We ran r²SCAN on r²SCAN+rVV10 geometries on a C atom (bonded to 2 H, C and Ga; C-C 1.52 Å, C-Ga 2.00 Å) of intact adsorbed GaEt3 on bare Co(0001) (coverage 1.19 per nm²) (remark: at best metastable, as a reacted form is lower) and found that its ground-state QTAIM charge of C is -0.31 e, its atoms-in-molecules (AIM) charge on C with the core vacancy present and its charge counted is -1.15 e and its adsorbate's uptake of Bader electrons in response to core ionisation (overstates the charge transfer) is 0.55. When a C atom (in a molecule with no bond to the surface; bonded to 2 N) of intact adsorbed 1,3-dimethylimidazol-2-ylidene on α-cristobalite SiO2(101) with 2.4 OSiMe3 and 2.4 OH per nm² (coverage 0.61 per nm²) is calculated with r²SCAN on r²SCAN+rVV10 geometries (remark: one of several forms of this termination), the ground-state QTAIM charge of C is 0.85 e, the atoms-in-molecules (AIM) charge on C with the core vacancy present and its charge counted is -0.01 e and the adsorbate's uptake of Bader electrons in response to core ionisation (overstates the charge transfer) is 0.16. We ran r²SCAN on r²SCAN+rVV10 geometries on a C atom (bonded to H, C and N; 2.9 Å above the adsorbate-free surface's top heavy atom) of intact adsorbed imidazole on hydroxylated monoclinic ZrO2(-111) surface (4.5 bridging OH/nm²) (areal coverage of 0.75 per square nanometer) and found that its ground-state QTAIM charge of C is 0.19 e, its atoms-in-molecules (AIM) charge on C with the core vacancy present and its charge counted is -0.76 e and its adsorbate's uptake of Bader electrons in response to core ionisation (overstates the charge transfer) is 0.11. When a C atom (in a molecule with no bond to the surface; bonded to 3 H and N; one of 2 alike) of intact adsorbed 1,3-dimethylimidazol-2-ylidene on hydroxylated (0001) surface of α-Al2O3 with a bridging OH density of 15.3 nm⁻² (areal coverage of 0.73 per square nanometer) is calculated with r²SCAN on r²SCAN+rVV10 geometries, the ground-state QTAIM charge of C is 0.33 e, the atoms-in-molecules (AIM) charge on C with the core vacancy present and its charge counted is -0.77 e, the adsorbate's uptake of Bader electrons in response to core ionisation (overstates the charge transfer) is 0.07 and the range of initial-state C 1s core-level shifts among like atoms (max − min) is 0.07 eV. We ran r²SCAN on r²SCAN+rVV10 geometries on a C atom (in C9H21O3Ti; bonded to H, O and 2 C; one of 3 alike) of the adsorbed product of the step O-H* + Ti(OiPr)4 → O-Ti(OiPr)3* + iPrOH on amorphous Ta2O5 with 4.7 OH per nm² (coverage 0.79 per nm²) (remark: one small patch, and a learned potential made the glass; the surface is metastable, as it has a lower form; the product may have lower forms) and found that its ground-state QTAIM charge of C is 0.52 e, its atoms-in-molecules (AIM) charge on C with the core vacancy present and its charge counted is -0.55 e, its adsorbate's uptake of Bader electrons in response to core ionisation (overstates the charge transfer) is 0.13 and its range of initial-state C 1s core-level shifts among like atoms (max − min) is 0.10 eV. When a C atom (bonded to 2 H, N and C; one of 4 alike) of intact adsorbed Hf(NEtMe)4 on hydroxylated m-HfO2(-111) with 2.3 terminal OH, 2.3 bridging OH and 2.3 H2O per nm² (areal coverage of 0.76 per square nanometer) is calculated with r²SCAN on r²SCAN+rVV10 geometries (remark: at best metastable, as a reacted form is lower; a bond of the surface opens), the ground-state QTAIM charge of C is 0.39 e, the atoms-in-molecules (AIM) charge on C with the core vacancy present and its charge counted is -0.74 e, the adsorbate's uptake of Bader electrons in response to core ionisation (overstates the charge transfer) is 0.08 and the range of initial-state C 1s core-level shifts among like atoms (max − min) is 0.43 eV. When a C atom (bonded to 2 H, C and Si) of intact adsorbed Si(nPr)(OMe)3 on bare (110)-oriented molybdenum surface (areal coverage of 0.65 per square nanometer) is calculated with r²SCAN on r²SCAN+rVV10 geometries (remark: at best metastable, as a reacted form is lower; the hole is probably overscreened in this small cell; a charge-transfer final state, so the main line may lie higher), the atoms-in-molecules (AIM) charge on C with the core vacancy present and its charge counted is -1.39 e and the adsorbate's uptake of Bader electrons in response to core ionisation (overstates the charge transfer) is 0.52. We ran r²SCAN on r²SCAN+rVV10 geometries on a C atom (in CH3AlCl; bonded to 3 H and Al) of the adsorbed product of the step AlMe2Cl → AlMeCl* + Me* on bare (100) face of TiN (areal coverage of 0.86 per square nanometer) (remark: the program warned about the relaxation's electronic state; the product may have lower forms) and found that its ground-state QTAIM charge of C is -0.71 e, its atoms-in-molecules (AIM) charge on C with the core vacancy present and its charge counted is -1.41 e and its adsorbate's uptake of Bader electrons in response to core ionisation (overstates the charge transfer) is 0.64. When a C atom (in C4H10AlO; bonded to H, O and 2 C) of the adsorbed product of the step AlMe2(OiPr) → AlMe(OiPr)* + Me* on adsorbate-free wurtzite-type ZnO(10-10) (areal coverage of 0.75 per square nanometer) is calculated with r²SCAN on r²SCAN+rVV10 geometries (remark: the product may have lower forms), the ground-state QTAIM charge of C is 0.47 e, the atoms-in-molecules (AIM) charge on C with the core vacancy present and its charge counted is -0.59 e and the adsorbate's uptake of Bader electrons in response to core ionisation (overstates the charge transfer) is 0.16. When a C atom (bonded to 2 C and 2 Co) of intact adsorbed dicobalt hexacarbonyl tert-butylacetylene on clean (001) face of TiSi2 in the C54 structure (areal coverage of 0.64 per square nanometer) is calculated with r²SCAN on r²SCAN+rVV10 geometries (remark: the thin slab distorts; the surface is metastable, as it has a lower form; partly dissociated, with a bond stretched by over 18%), the ground-state QTAIM charge of C is -0.15 e, the atoms-in-molecules (AIM) charge on C with the core vacancy present and its charge counted is -1.19 e and the adsorbate's uptake of Bader electrons in response to core ionisation (overstates the charge transfer) is 0.92. We ran r2SCAN meta-GGA on diffusion of interstitial C in cubic TiRu (Pm-3m) (C surrounded by 2 Ti and 2 Ru at the rate-determining saddle point for three-dimensional diffusion) and found that its q_Bader(C) is -1.22 e and its volume of the C atom's Bader basin is 9.2 Å³. We ran r²SCAN on r²SCAN+rVV10 geometries on a C atom (bonded to 2 H and 2 C) of intact adsorbed CpH on Ru(0001)-(2×2) with 0.25 ML of O in hcp sites (areal coverage of 0.99 per square nanometer) (remark: a bond of the surface opens) and found that its ground-state QTAIM charge of C is -0.01 e, its atoms-in-molecules (AIM) charge on C with the core vacancy present and its charge counted is -1.06 e and its adsorbate's uptake of Bader electrons in response to core ionisation (overstates the charge transfer) is 0.62. We ran r²SCAN on r²SCAN+rVV10 geometries on a C atom (bonded to F and 2 C; one of 2 alike) of intact adsorbed hexafluorobutadiene on pristine Si0.5Ge0.5(100) with buckled dimers in a p(2×2) arrangement (areal coverage of 0.82 per square nanometer) (remark: one random arrangement of the alloy; less sure, as electrons probably drifted into a level that the hole pulls down) and found that its atoms-in-molecules (AIM) charge on C with the core vacancy present and its charge counted is -0.45 e and its adsorbate's uptake of Bader electrons in response to core ionisation (overstates the charge transfer) is 0.35. We ran r2SCAN meta-GGA on the Mg-C pair (Mg_{Si}–C_{i}) in 4H-SiC (4H polytype, -2 charge state, Si site with 4 C neighbors at 1.88–1.89 Å and C site with 4 Si neighbors at 1.88–1.90 Å) and found that its Q_C (Bader, single atom at r = 1.1 Å from the defect centre) is -1.39 e, its Q_C (Bader, single atom at r = 1.4 Å from the defect centre) is -1.52 e, its Q_C (Bader, single atom at r = 2.3 Å from the defect centre) is -2.72 e, its Q_Si (Bader, single atom at r = 2.4 Å from the defect centre) is 2.80 e, its Q_Si (Bader, single atom at r = 2.5 Å from the defect centre) is 2.74 e and its Q_C (Bader, single atom at r = 2.6 Å from the defect centre) is -2.76 e. When a C atom (bonded to 2 C and F) of intact adsorbed hexafluorobutadiene on bare (0001)-oriented β-Si3N4 surface (areal coverage of 0.67 per square nanometer) is calculated with r²SCAN on r²SCAN+rVV10 geometries (remark: the surface is metastable, as it has a lower form; at best metastable, as a reacted form is lower; less sure, as electrons probably drifted into a level that the hole pulls down), the atoms-in-molecules (AIM) charge on C with the core vacancy present and its charge counted is -0.66 e and the adsorbate's uptake of Bader electrons in response to core ionisation (overstates the charge transfer) is 0.51.